Simulation summary

At the DFT (r2SCAN) level, willemite-type Zn2GeO4 shows a gravimetric heat capacity at constant volume (298 K) of 0.491 J/g·K.

According to r2SCAN+rVV10, Sr6Se5S in C2/m has a gravimetric heat capacity at constant volume (298 K) of 0.304 J/g·K.

According to DFT (r2SCAN), antifluorite Li2Te has a gravimetric heat capacity at constant volume (298 K) of 0.476 J/g·K.

At the r2SCAN+rVV10 level, Mg4CdSe5 in P3m1 shows a gravimetric heat capacity at constant volume (298 K) of 0.382 J/g·K.

According to DFT (r2SCAN), AgVO3 in P2_1/m, #11 has a gravimetric heat capacity at constant volume (298 K) of 0.465 J/g·K.

At the DFT (r2SCAN) level, Mg14CdZnO16 in Pmmm shows a gravimetric heat capacity at constant volume (298 K) of 0.784 J/g·K.

According to r2SCAN+U+rVV10, VNICl3 in P-1, #2 has a gravimetric heat capacity at constant volume (298 K) of 0.432 J/g·K.

According to r2SCAN+rVV10, Rb6OTe2 in P-3m1, #164 has a gravimetric heat capacity at constant volume (298 K) of 0.280 J/g·K.